Calculated properties

r2SCAN meta-GGA gives C at the Σ7 (111) twist grain boundary in fcc Cu (interstitial, 2.58 solute atoms per nm²) (remark: the solute changed the boundary's structure) a shortest C-Cu distance of 1.94 Å, a Bader charge of the C solute of -0.97 e and an expansion normal to the boundary, relative to the clean one of 0.10 Å.

optB88-vdW//rev-vdW-DF2 predicts that TiI on Si-terminated TiSi(210) (b < c < a setting) (remark: the same calculation in rev-vdW-DF2 missed its lab check) has a formation energy (against Ti(s), HI(g) and H2(g)) of -1.55 eV.